First-principles data

Formula; Space group; Case; Method; Remark; γ_surf [J/m2]
orthorhombic Sr2HgAsSb(100) surface; Cmc2_1, #36; 9.2 Å thin film; DFT (r2SCAN); -; 0.6
LiYbCu2P2; P-3m1; (10-10) surface, 6.8 Å film; hybrid DFT (HSE06); doubtful: it includes the strain energy of another functional's geometry; 1.5
Ba3WO6; C2/m; (010) surface, 9.1 Å film; DFT (r2SCAN); -; 0.9
Mg2AgGaS4; I-42m; (100) surface, 5.7 Å film; DFT (PBEsol); -; 0.9
ScTiIr; P-62m; (10-10) surface, 3.8 Å film; DFT (PBEsol); -; 2.1
tetragonal InGa2As2Sb(100) surface; I-4m2, #119; 10.5 Å thin film; DFT-LDA; doubtful: it includes the strain energy of another functional's geometry; 0.7
tetragonal ErMn2Ge2(100) surface; I4/mmm, #139; 7.8 Å thin film; PET-OMat-S (machine-learned potential); -; 1.6
monoclinic InGa2AlSe6(001) surface; C2/c, #15; 13.0 Å thin film; PET-OMat-S+D3(BJ) (machine-learned potential); -; 0.5
Ta4RhCo; P4/mcc; (101) surface, 3.9 Å film; hybrid DFT (HSE06); doubtful: it includes the strain energy of another functional's geometry; 2.8
trigonal MgLaNi2Si2(11-20) surface; P-3m1, #164; 4.1 Å thin film; SevenNet-l3i5 (machine-learned potential); -; 1.1
monoclinic AmI2(001) surface; P2_1/c, #14; 7.6 Å thin film; hybrid DFT (HSE06); doubtful: it includes the strain energy of another functional's geometry; 0.3
MoSi2-type Au2Al(100) surface; I4/mmm, #139; 10.0 Å thin film; DFT (r2SCAN); -; 1.3
monoclinic Au3Ag6In2(001) surface; C2/m, #12; 10.1 Å thin film; PET-OMAD-S (machine-learned potential); -; 1.1
PdAu2Zn6; C2/m; (001) surface, 7.8 Å film; PET-OMAD-S (machine-learned potential); -; 1.2
InGaAl3P5; Imm2; (100) surface, 7.8 Å film; r²SCAN+D4; -; 1.0
tetragonal Nb2Cu(001) surface; P4/nmm, #129; 9.0 Å thin film; DFT (r2SCAN); -; 3.0